First-principles data

r2SCAN meta-GGA run on O3-type sodium thiochromite, temperature: 600 K finished: cubic forces at classical thermal displacements percent of harmonic = 24, four phonon percent of heat carrying phonons scattering = 22, tunnelling percent of conductivity = 6
r²SCAN+rVV10 run on nickel thiogallate (NiGa2S4) (P-3m1) finished: vibrational free energy (50 K) = 43 meV/atom, vibrational free energy (100 K) = 41 meV/atom, vibrational free energy (200 K) = 27 meV/atom, vibrational free energy (298 K) = 4 meV/atom, vibrational free energy (600 K) = -108 meV/atom, vibrational free energy (1000 K) = -315 meV/atom